Computed values

r2SCAN+rVV10 run on WAl6 in Cmcm finished: energy of formation = 0.0 eV per atom
r2SCAN+rVV10 run on AuIrTe4 in P2/m finished: calculated band gap = 0.0 eV
r2SCAN+rVV10 run on AgIn15As16 in I-43m finished: bulk modulus = 60 GPa
r2SCAN meta-GGA run on Ti2InC MAX phase finished: elongation of the equilibrium shape = 1.06, flatness of the equilibrium shape = 1, share of the equilibrium shape on its main form of face = 42.2 %, mean surface energy of the equilibrium shape = 1.95 J/m², formation energy of a 5 nm particle = -0.558 eV per atom, sphericity of the equilibrium shape = 0.93
r2SCAN+rVV10 run on K3TaS4 in Pnma finished: net moment = 0.0 μB per atom
DD-RSH-CAM, as a correction to r2SCAN+rVV10 run on ordered AgAlTe1.5Se0.5(11-1) surface in C2 finished: ionisation energy by DD-RSH-CAM = 5.98 eV, electron affinity by DD-RSH-CAM = 3.40 eV
r2SCAN meta-GGA run on ordered Cd0.2Zn0.8Te0.8S0.2 in Imm2 finished: density = 5.47 g/cm³, energy above competing phases = 29 meV/atom, cohesive energy = 2.52 eV/atom
r2SCAN meta-GGA run on MgHf4N5(001) surface in I4/m (remark: on (001), O next to Hf, H to Hf and N) finished: barrier to splitting adsorbed H2O in r2SCAN = 0.16 eV, transition-state energy for splitting H2O in r2SCAN = -0.531 eV
r2SCAN meta-GGA run on ErPdSn in P-62m, H in an interstitial position (H_i) (remark: 4f moments left out) finished: binding energy of one added H atom = 0.61 eV, volume that one added H atom takes up = 1.9 Å³, change of the cell's net moment with one H atom added = 0.00 μB
r2SCAN meta-GGA run on Ba2MgF6 in I4/mmm finished: net moment = 0.0 μB per atom
r2SCAN meta-GGA run on NiMn2S4 in Fd-3m finished: density = 4.16 g/cm³, energy above competing phases = 4 meV/atom, cohesive energy = 4.08 eV/atom, states at Fermi level = 0.37 per eV per atom
r2SCAN+rVV10 run on ZrTiAl in P6_3/mmc finished: energy of formation = -0.4 eV per atom
the study of a defect (r2SCAN, against HSE06's band edges) run on Si2ON2 in Cmc21, S on N's site finished: defect's formation energy in mid-gap, under the growth that favours it = 2.65 eV
r2SCAN meta-GGA run on Zn4Sn3MoP16O48 in P1 (remark: the magnetic order is undecided) finished: largest atomic moment = 2.19 μB, magnetisation = 0.05 T, lead of parallel spins over the best other order = 0.0 meV per magnetic atom
r2SCAN+rVV10 run on double perovskite Sr2CdTeO6 finished: bulk modulus = 134 GPa
r2SCAN+rVV10 run on Ag2Cd3Cl8 in R-3m finished: volume = 24 Å³ per atom